| formula | space group | theory | result | measured |
|---|---|---|---|---|
| beta-hafnium nitride iodide | - | r²SCAN+D3 | volume 21 Å³/atom | - |
| SrEuNBr | P63mc | r²SCAN+U | energy of the trivalent state above the divalent one 0.91 eV per ion; shrinkage in volume from the divalent to the trivalent state 6.3 % | - |
| orthorhombic NaGe2N3 | #36 | HSE06 | formation energy -0.2 eV/atom | - |
| hexagonal CdHgSrF6 | #190 | r²SCAN+rVV10 | formation energy -2.8 eV/atom | - |
| La3Al | I-4 | r2SCAN | largest atomic moment 0.11 μB; magnetisation 0.03 T; size of the spin polarisation at Fermi level 2 %; lead of parallel spins over the best other order 11 meV per magnetic atom | - |
| monoclinic europium(II) thiosilicate | #4 | PBE | density 4.52 g/cm³; energy above competing phases -4 meV/atom; cohesive energy 4.50 eV/atom | Eu2SiS4 (monoclinic, P21/m): density 4.563 g/cm³ (100 K, calculated from X-ray cell) |
| MnOs | P63/mmc | r2SCAN | largest atomic moment 3.25 μB; magnetisation 0.00 T; size of the spin polarisation at Fermi level 0.0 %; lead of parallel spins over the best other order -236.3 meV per magnetic atom | - |
| hexagonal caesium hexafluorozirconate | #186 | DD-r²SCANH with spin-orbit coupling | computed band gap 12.8 eV | - |
| rhombohedral RbCs3Br4 | #166 | HSEsol | formation energy -1.9 eV/atom | - |
| orthorhombic ZrGeTe4 | #36 | r²SCAN+D4 | formation energy -0.6 eV/atom | - |
| orthorhombic V2O3F | #38 | PBE+U | density 4.27 g/cm³ | V2O3F (rutile, P42/mnm): density 4.57 g/cm³ (X-ray density, X-ray cell) |
| B2 AgYb | - | r2SCAN | formation energy -0.3 eV/atom | - |